Computed values

With GGA-PBEsol, we obtain for a neutral Al vacancy (next to 9 Al and 3 Cu) in TiCuAl2 in P1 (36-atom cell, from the pure elements) a defect formation enthalpy ΔH_f of 1.43 eV. Calculations on a neutral missing Sc atom (VSc) in Sc3Cu4Sn2 in No. 157 (27-atom cell, from the pure elements) with r2SCAN+SOC (remark: doubtful: it includes the strain energy of another functional's geometry) yield a defect formation enthalpy ΔH_f of 2.56 eV. With PET-OMat-S (machine-learned potential), we obtain for a neutral Pt vacancy in TiPtS3Se in Cm (36-atom cell, from the pure elements) (remark: doubtful: it includes the strain energy of another functional's geometry) a defect formation enthalpy ΔH_f of 2.81 eV. Calculations on a neutral Cd vacancy in Cd2Sn2PSb3 in C2 (32-atom cell, from the pure elements) with GGA-PBEsol yield a defect formation enthalpy ΔH_f of 1.51 eV. With r2SCAN meta-GGA, we obtain for a neutral missing Cs atom (VCs) (site 2 of 2) in Cs3KCl4 in No. 65 (32-atom cell, from the pure elements) a defect formation enthalpy ΔH_f of 5.77 eV. With HSE06 hybrid DFT, we obtain for a neutral missing Mg atom (VMg) in MgPd5Zn2 in No. 139 (32-atom cell, from the pure elements) (remark: doubtful: it includes the strain energy of another functional's geometry) a defect formation enthalpy ΔH_f of 3.53 eV. With PET-OMat-S (machine-learned potential), we obtain for a neutral Al-on-Sb antisite (site 3 of 4) in In2AlAsSb2 in P3m1 (36-atom cell, from the pure elements) a defect formation enthalpy ΔH_f of 1.99 eV. With r2SCAN meta-GGA, we obtain for neutral antisite Sc on the Ga sublattice (ScGa) in ScGaAlN3 in No. 186 (36-atom cell, from the pure elements) a defect formation enthalpy ΔH_f of -2.54 eV.